{"formula": "InCp adsorbed on bare Cu(111)", "case": "coverage 1.14 per nm², intact", "xc": "r2SCAN+rVV10", "remark": "this method missed its lab check", "ΔE_ads (negative means binding) [eV]": -1.55}